Computed values

DFT-r2SCAN predicts that a (001)-oriented SrIr₂As₂ surface (space group I4/mmm, no. 139) has a workfunction of 1.74 eV.